Simulation summary

r²SCAN predicts that Zn<sub>11</sub>Ce [I4<sub>1</sub>/amd, No. 141] has a spectral width of the hyperbolic regime of 0.00 eV and an interband ε<sub>2</sub> averaged over 800–2500 nm of 49.
HSE gives InAgGeTe<sub>4</sub> [I-4, No. 82] a calculated band gap of 1.35 eV.
r²SCAN gives Ag<sub>3</sub>Te [Pm-3m, No. 221] an unscreened Drude plasma energy of 5.75 eV, a lowest volume plasmon energy E<sub>p</sub> of 12.21 eV, an interband absorption onset energy of 0.85 eV, a solar energy absorption of an opaque layer of 45 %, a luminous transmittance T<sub>lum</sub> for a 10 nm thin film of 16 % and an interband ε<sub>2</sub> averaged over 800–2500 nm of 2.9.
r2SCAN+rVV10 gives C<sub>8</sub>H<sub>6</sub>Br<sub>4</sub> [P-1, No. 2] a single-crystal elastic constant C45 of -0.3 GPa, a single-crystal elastic constant C46 of 0.6 GPa and a single-crystal elastic constant C56 of 0.4 GPa.
r²SCAN gives Al<sub>7</sub>Mg<sub>2</sub>Ca<sub>3</sub> [R-3m, No. 166] a modulus of rigidity of 40.3 GPa, an E of 97.7 GPa, a Poisson ratio (ν) of 0.21, a theoretical density of 2.32 g/cm³, a K of 56.2 GPa and a universal anisotropy index A^U of 0.02.
r²SCAN gives Au<sub>10</sub>Mg [C2/m, No. 12] an average partial charge on magnesium by Bader partitioning of 1.66 e and an average partial charge on gold by Bader partitioning of -0.17 e.
r²SCAN gives ScCu<sub>5</sub>S<sub>4</sub> [Immm, No. 71] an electron density-of-states effective mass of 0.84 m_0, a conduction-band effective DOS at room temperature of 1.9e+19 cm⁻³, a ΔE to next CB of 0.11 eV, an effective mass (holes) of 0.44 m_0, a hole density-of-states effective mass of 0.78 m_0 and an effective density of states for holes at room temperature of 1.7e+19 cm⁻³.
r²SCAN gives K2C2 [I41/acd] an electron density-of-states effective mass of 2.2 m_0, a conduction-band effective DOS at room temperature of 8.2e+19 cm⁻³, a ΔE to next CB of 0.00 eV, an effective mass (holes) of 8.3 m_0, a hole density-of-states effective mass of 18 m_0 and an effective density of states for holes at room temperature of 1.9e+21 cm⁻³.
r2SCAN+rVV10 gives Ag2ZnCl5 [C2/c] an average partial charge on silver by Bader partitioning of 0.75 e, an average partial charge on zinc by Bader partitioning of 1.19 e and an average partial charge on chlorine by Bader partitioning of -0.54 e.
r²SCAN predicts that ZnLiPS<sub>4</sub> [I-4, No. 82] has a K<sub>0</sub> of 34 GPa.
r²SCAN gives PaCuTlS<sub>3</sub> [Cmcm, No. 63] a calculated band gap of 0.65 eV.
r²SCAN gives Sn<sub>3</sub>Ir<sub>2</sub>NiLa<sub>3</sub> [P-62m, No. 189] a Ni NQCC (absolute value) of 14.0 MHz, a highest pure quadrupole resonance frequency of nickel of 7.02 MHz, a Sn-site V<sub>zz</sub> of 9.39 ×10²¹ V/m² and a quadrupole asymmetry parameter for tin of 0.32.